Calculated properties

crystal; system; theory; remark; result
CuAu-I GaAlAs2; substitutional B impurity at the Al site (BAl), ordered alloy, chemical potentials referenced to the elemental phases; rev-vdW-DF2 with HSE06 band edges; not checked against measurements; "defect formation energy at mid-gap 1.70 eV; q minimizing the formation energy E_f(q) at E_F = E_g/2 above the VBM 0.00 e"
non-crystalline In–Ga–Zn oxide with [In]:[Ga]:[Zn] = 5:1:6; "O atom (bonded to 1 Ga and 3 Zn; 3.99 Å from the defect) at an O vacancy holding one H (charge -1; as H on metal; the missing O was bonded to 1 In, 1 Ga and 2 Zn; nearest metals Zn at 2.0 Å, In at 2.1 Å, Zn at 2.3 Å, Ga at 2.4 Å and Zn at 2.9 Å)"; r2SCAN; "not checked against measurements; a learned potential made the glass; it may ionize in a larger cell; metals trap two of the electrons, and in HSE06 such forms are almost never as stable as charge +1; without the cell's charged background, about 0.2 eV higher per unit of positive charge; with the core hole its sign may differ"; "O 1s BE shift (initial state only) vs. mean O BE of the defect-free film 0.03 eV; initial-state O 1s core-level binding energy shift relative to the same atom in the defect-free structure -0.25 eV"